formula; space group; system; functional; remark; result
Sr₄SnO₆; R-3c; Bi substituting for Sn, 1 in 4; r2SCAN+rVV10; -; "total spin magnetic moment of the cell 1 μB; largest atomic spin magnetic moment 0.146 μB"
yttrium orthoaluminate (YAlO₃); Pmc2₁; (010) facet, 11.3 Å film; N12; doubtful: it includes the strain energy of another functional's geometry; surface energy γ 1.29 J/m²
MoCuAl₄; P4/mmm; -; r²SCAN; -; density of states within about 0.4 eV of the Fermi energy 0.480 states/eV per atom
Sc₂CF₂; P-3m1; Si substituting for C, 12.5% Si; v2-sregTM; -; "theoretical largest energy gap near the Fermi level 0.613 eV; theoretical occupied-unoccupied gap 0.613 eV"
Ni₄ZnO₅; C2/m; -; HSE12s; not the ground state; "theoretical largest energy gap near the Fermi level 3.933 eV; theoretical occupied-unoccupied gap 3.933 eV; largest atomic spin magnetic moment 1.803 μB"
SnAt2; P63mc; sheet, 1 layer; r²SCAN; -; theoretical smallest direct gap 2.311 eV
InCrGaF6; C2; neutral Ga interstitial, 27-atom cell; HSE; -; largest displacement of a host atom 1.651 Å
LaTa₂Ru₃; P4/mmm; neutral La monovacancy, 24-atom cell; HSE; -; density of states within about 0.4 eV of the Fermi energy 0.459 states/eV per atom
hafnon (hafnium silicate); -; Ag substituting for Hf, 1 in 6; r²SCAN; -; energy of substitution 15.30 eV
Hf₃BSe₃; P2₁/m; (010) facet, 8.9 Å film; r²SCAN; -; surface energy γ 1.41 J/m²
Sc₈ZrN₆; R-3; neutral Sc monovacancy (6-fold site), 30-atom cell; r²SCAN; -; "avg. 1NN radial relaxation around the defect (+ outward, − inward) 0.161 Å; largest displacement of a host atom 0.166 Å"
LaRhPdSi₂; I-4m2; -; SevenNet-l3i5 (machine-learned potential); without LO-TO splitting; highest optical phonon frequency at Γ 322 cm^-1
CuSnBiSe₃; P2₁/m; (010) facet, 8.1 Å film; GGA-PBEsol; -; surface energy γ 0.32 J/m²
CaPtGe; P2₁/c; (001) facet, 7.0 Å film; HISS; -; density of states within about 0.2 eV of the Fermi energy 0.438 states/eV per atom
SiO2; C2/m; Li substituting for Si (site 1 of 2), 1 in 12; r²SCAN; -; "unit-cell edge length a 11.34 Å; unit-cell parameter b 9.316 Å; c-axis length 5.060 Å; mean dopant–neighbour distance over the 4 closest atoms 1.841 Å; lattice volume change on a per-atom basis 5.121 %"
Y4Os2Ni2SiGe7; Cm; -; PET-OMat-S (machine-learned potential); -; mean atomic volume 18.8 Å^3/atom
YZrZn₆; P-6m2; -; r²SCAN; -; density of states within about 0.4 eV of the Fermi energy 0.417 states/eV per atom
ZnHfN₂; R-3m; (10-10) facet, 9.5 Å film; GGA-PBEsol; -; surface energy γ 2.13 J/m²
Ag₃PO₃; R3c; -; MACE-MPA-0 (machine-learned potential); -; mean atomic volume 14.0 Å^3/atom
La₄Pd₃PtSi₄; C2; -; AM05; -; theoretical energy gap 0.00 eV
BaAgInP₂; C2/m; (001) facet, 9.1 Å film; vdW-DF-C09; doubtful: it includes the strain energy of another functional's geometry; surface energy γ 0.46 J/m²
GdZnPO; R-3m; (11-20) facet, 3.9 Å film; r²SCAN; -; conduction band minimum below the vacuum level 2.77 eV
Sr₄Cu₄Si₃Ge₅; Cm; -; HSE; -; density of states within about 0.4 eV of the Fermi energy 0.259 states/eV per atom
A15 V₃Sb; -; In substituting for Sb, 1 in 8; PBEsol+DMFT; -; "largest long-lived d-shell local moment in the paramagnetic state 0.223 μB; largest instantaneous d-shell magnetic moment 1.922 μB"